Simulation summary

r²SCAN-D4//ωB97X-D3(BJ) run on gaseous Fe(CO)3(N2)⁺, quartet, cation of: tricarbonyl(dinitrogen)iron (remark: a ground state's spin is unsure) finished: change in electronic energy from quartet to doublet = -0.26 eV
PBE0-D3(BJ)//ωB97X-D3(BJ) run on gaseous MoCl3(NEtMe)⁻, quartet, anion of: trichloro(ethylmethylamido)molybdenum finished: change in electronic energy from quartet to doublet = 0.52 eV